Simulation summary

Crystal	System	Method	Remark	Result
amorphous In-Ga-Zn oxide (In:Ga:Zn = 3:2:1)	In atom (bonded to 6 O; 3.16 Å from the defect) at interstitial H (charge -1; as H on metal; nearest metals In at 1.8 Å, In at 2.2 Å, Zn at 2.8 Å, In at 3.2 Å and Ga at 3.4 Å)	r2SCAN	such values missed their lab check, which had only other elements; a learned potential made the glass; usually not the lowest form at this charge	nuclear quadrupole interaction constant C_Q(¹¹⁵In) 156 MHz; EFG tensor asymmetry 0.89
(0001)-oriented wurtzite Al₀.₈₆B₀.₁₄N between short-circuited vanadium-terminated VN(111) electrodes	8 cation planes thick, ordered alloy with zigzag chains of the rarer cation, rock-salt VN strained to fit the film, single domain, at the interface that the polarization points toward	r²SCAN+rVV10	not checked against measurements; an interface reacted; the film reconstructed here	interfacial separation (outermost film cations to first electrode plane) 2.46 Å; corrugation of the electrode plane nearest the film 0.18 Å; areal charge density σ of the nearer electrode half from Bader analysis 1.13 e/nm²; mean QTAIM charge of the outermost N atoms in the film -2.36 e; furthest extent of the film's nitrogen beyond its last cation layer towards the electrode 1.12 Å
hydroxylated α-Al2O3(0001), with 15.3 bridging OH per nm², after replacing 5.1 OH per nm² by Br	removal of one surface atom as AlBr3(g), 1.37 nm² cell	r²SCAN+rVV10	not checked against measurements; a rebuilt layer, which a real surface needn't reach; an upper bound	ΔE_removal at the most favorable site found, with any ligands drawn from the surface 2.62 eV
amorphous In-Zn oxide (In:Zn = 1:5)	O atom (neighbours Zn at 1.95 Å (which has 4 O), Zn at 1.98 Å (4 O), In at 2.13 Å (5 O), In at 2.28 Å (5 O); 2.48 Å from the defect) at an O vacancy (charge 0; the missing O was bonded to 2 In and 2 Zn; nearest metals Zn at 1.7 Å, In at 1.9 Å, In at 2.3 Å, Zn at 2.3 Å and Zn at 2.9 Å)	LAK with a full core hole on r²SCAN geometries	such values missed their lab check; a learned potential made the glass; it may ionize in a larger cell	shift in the O K-edge absorption threshold with respect to the same atom without the defect -0.15 eV; defect-induced shift of the same atom's O K-edge absorption centroid -0.21 eV
β-Si3N4(10-10) with 4.5 NH2 and 4.5 NH per nm²	Al atom (bonded to 2 C and Cl, and to N of the surface) of intact adsorbed AlMe2Cl, coverage 0.76 per nm²	r²SCAN ΔSCF on r²SCAN+rVV10 geometries	not checked against measurements	chemical shift of the aluminum 2p3/2 binding energy relative to aluminum bound to 2 C and Cl in vapour-phase dimethylaluminium chloride -2.83 eV; ground-state (initial-state) contribution to the Al 2p3/2 CLS relative to Al bonded to 2 C and Cl in gas-phase AlMe2Cl -1.59 eV; final-state part of the Al 2p3/2 binding-energy shift vs. Al bonded to 2 C and Cl in gas-phase AlMe2Cl -1.24 eV
a-In–Ga–Zn–O with cation ratio In:Ga:Zn = 2:1:3	In atom (bonded to 6 O; 3.45 Å from the defect) at interstitial H (charge -1; as H on metal; nearest metals Zn at 1.7 Å, Zn at 1.7 Å, Zn at 2.6 Å, Zn at 2.7 Å and Zn at 3.0 Å)	HSE06 on r²SCAN geometries	such values missed their lab check, which had only other elements; a learned potential made the glass; usually not the lowest form at this charge; includes a lasting rearrangement of the glass	nuclear quadrupole interaction constant C_Q(¹¹⁵In) -246 MHz
gaseous Mn(NH2)(CO)3	name: amidotricarbonylmanganese	ωB97X-D3(BJ)	-	zero-point vibrational energy 1.401 eV
a-In–Ga–Zn–O with cation ratio In:Ga:Zn = 1:3:6	O atom (bonded to 2 Ga and 2 Zn; to 1 Ga and 2 Zn without the defect; 3.62 Å from the defect) at an O vacancy (charge +2; the missing O was bonded to 1 Ga and 3 Zn; nearest metals Zn at 2.0 Å, Zn at 2.1 Å, Zn at 2.1 Å, Ga at 2.5 Å and Zn at 3.2 Å)	r2SCAN	not checked against measurements; a learned potential made the glass; without the cell's charged background, about 0.2 eV higher per unit of positive charge; with the core hole its sign may differ	initial-state ΔBE(O 1s) vs. the O mean in the defect-free film 0.10 eV; change in the atom's initial-state O 1s binding energy on introducing the defect 0.05 eV
4H-SiC	C–Sc complex (Cᵢ–Sc_{Si}), 4H polytype, charge -2, spin 1/2, on the quasi-cubic site of Si, about Cs symmetry, nucleus: Si with 5 C at 1.86 to 1.94 Å, 1.86 Å from the atom with the most spin	r²SCAN on HSE06 geometries	the isotropic part lacks core polarization	²⁹Si a_iso 35.0 MHz; ²⁹Si anisotropic hyperfine parameter b (with A∥ = a + 2b) -1.48 MHz
Y/F co-substituted polar orthorhombic Hf₀.₅Zr₀.₅O₂, Y at 3.12% of the cation sublattice and F at 1.56% of the anion sublattice	stress-free, one quasi-random Zr16Hf15YO63F cell, uniform polarization reversal through the tetragonal structure	LDA	not checked against measurements	ferroelectric switching barrier 54.9 meV per formula unit; relative energy of the reversed state (initial state = 0, dopants not redistributed) 4.3 meV per formula unit; half of the polarisation reversal 2P_s along the c-axis 54.7 μC/cm2
a-GaZnO (Ga:Zn = 5:1)	Ga atom (bonded to 4 O; 3.45 Å from the defect) at an O vacancy holding two H (charge 0; as two H on metals; the missing O was bonded to 3 Ga; nearest metals Ga at 1.7 Å, Ga at 1.9 Å, Ga at 2.1 Å, Zn at 2.9 Å and Ga at 3.0 Å)	HSE06 on r²SCAN geometries	such values missed their lab check; a learned potential made the glass	C_Q(⁷¹Ga) 20.0 MHz
cassiterite (SnO₂)	vacancy–Sb complex (V_{Sn}–Sb_{Sn}), charge -2, spin 1/2, about C1 symmetry, nucleus: O with 3 Sn at 2.07 to 2.09 Å, 2.62 Å from the atom with the most spin	HSE06	not fully relaxed	Np↑ − Np↓ in the atom's PAW sphere 0.059 electrons